Computed values

Compound, Case, Method, Remark, Result
the gas-phase dissociation GeH2Et → GeH2 + C2H5, -, r2SCAN-D4//ωB97X-D3(BJ), not checked against measurements, bond dissociation energy at 0 K 2.01 eV
amorphous In-Ga-Zn oxide (In:Ga:Zn = 5:1:3), "O atom (bonded to 2 In and 2 Zn; to 3 In and 2 Zn without the defect; 3.24 Å from the defect) at an O vacancy (charge +2; the missing O was bonded to 1 In, 1 Ga and 2 Zn; nearest metals Zn at 2.0 Å, Zn at 2.3 Å, In at 2.6 Å, Ga at 2.9 Å and Ga at 3.2 Å)", r²SCAN, "not checked against measurements; a learned potential made the glass; includes a lasting rearrangement of the glass; without the cell's charged background, about 0.2 eV higher per unit of positive charge; with the core hole its sign may differ", initial-state O 1s binding-energy shift (relative to its element's mean in the defect-free film) 0.19 eV; initial-state O 1s binding-energy shift (relative to the same atom without the defect) -0.13 eV
B1-phase Al₀.₇₅Sc₀.₂₅N with Ga occupying 50% of cation sites, "0 GPa, Ga₂₄Sc₁₂Al₁₂N₄₈ quasirandom supercell, single configuration", r2SCAN+rVV10, this method missed its lab check, energy relative to the wurtzite phase 383.1 meV per formula unit
gaseous Ag(PH3), name: (phosphine)silver, ωB97M-V without VV10//ωB97X-D3(BJ), not checked against measurements, mean static electronic polarizability 15.7 Å³
"Al₀.₇₅Sc₀.₂₅N, layered hexagonal, buckling suppressed by constraint, Y dopant on 4.17% of cation sites", "0 GPa, Al₃₄Sc₁₂Y₂N₄₈ quasirandom supercell, single configuration", r2SCAN+rVV10, -, volume per cation site 21.83 Å³; c/a ratio 1.259
first intermediate of the wet-etch step in which aqueous HF breaks the Si-N bond of the silicon nitride cluster Si(NH₂)₂(OH)-NHSiH₃, "3 further explicit waters, etchant at 1 mol/L, associative path; at this point: adduct", ωB97M-V/SMD//B3LYP-D4, -, Si-N Wiberg bond order (bond to the leaving group) 0.74; intrinsic atomic orbital charge on the central Si 1.76 e; intrinsic atomic orbital charge on the leaving N -1.19 e
pseudomorphically strained Co thin film on an adsorbate-free TaC(100) substrate, -, RPBE, the same calculation in r2SCAN+rVV10 missed its lab check on wetting, "energy per atom to add monolayer 1 from the unstrained bulk metal (negative if it wets) 0.99 eV; energy per atom to add monolayer 2 from the unstrained bulk metal -0.13 eV; energy per atom to add monolayer 3 from the unstrained bulk metal 0.14 eV; change in surface energy from the first monolayer, against the bulk metal 1.61 J/m²; binding energy per atom of the first monolayer against free atoms (positive if bound) 3.36 eV"
clean Si(111)-2×2 with adatoms, "band of the symmetric Si-H stretch of SiH2 bonded to two Si (one mode per cell) at the reacting site after the step Si2H6(g) → Si2H5* + H* (at an adatom and the nearest rest atom (bare Si and bare Si)), 1.5 nm² supercell", r2SCAN+rVV10, the product may have lower forms, harmonic wavenumber 2167 cm-1; anharmonic wavenumber (Morse estimate) 2088 cm-1; harmonic wavenumber with D in place of H 1550 cm-1